Simulation summary

- Ga2IrLa5 (space group Pbam), Mössbauer hyperfine parameters of 193Ir: r²SCAN Ir isomer shift relative to Ir metal 3.21 mm/s
- Ir2La5Zn5 (space group C2/m), Mössbauer hyperfine parameters of 193Ir: r²SCAN Ir isomer shift relative to Ir metal 1.86 mm/s